The neutral point defect v_Sb (site 1 of 3) in Cu11Sb3 (Pm) (periodic cell with 28 atoms) was studied in DFT (r2SCAN), where its average outward movement of the atoms coordinating the defect site equals -0.058 Å and its maximum change in position of a host atom equals 0.264 Å.

A neutral C interstitial in Sc2VPt9 (P4/mmm) (24-atom cell, from the pure elements) was studied in DFT (PBEsol), where its energy of formation equals 2.16 eV.

Within DFT (r2SCAN), a perovskite SrIrO3(100) slab (8.4 Å thick film) (remark: doubtful: the cells may differ in a second way, such as a distortion that only some of them made, so their differences needn't come from the stated change) is found to have a surface energy per unit area of 1.36 J m-2.

Within DFT (r2SCAN), Zr3Co3ZnHg2 (Amm2) (remark: doubtful: the reference from which the result counts may be unsound) is found to have an enthalpy of mixing ΔH_mix from the P-62m end members ZrCoZn and ZrCoHg of -35.68 meV per atom.

Within DFT (PBEsol), a Ba3FeSb2O6(10-10) slab (P-3m1) (15.0 Å thick film) (remark: not the ground state) is found to have a surface energy per unit area of 0.56 J m-2.

ordered PbSnSe0.5Te0.75S0.75 (Pm) was studied in DFT (r2SCAN) (remark: doubtful: it includes the strain energy of another functional's geometry), where its ΔE_f equals -0.43 eV/atom.

ordered In0.25Al0.75As0.25Sb0.75 (Cm) was studied in DFT (PBEsol), where its theoretical E_g (direct) equals 0.340 eV.

The neutral point defect v_Ni (6-fold site) in W4Ni9 (R-3m) (periodic cell with 52 atoms) was studied in DFT (r2SCAN), where its average outward movement of the atoms coordinating the defect site equals -0.172 Å and its maximum change in position of a host atom equals 0.198 Å.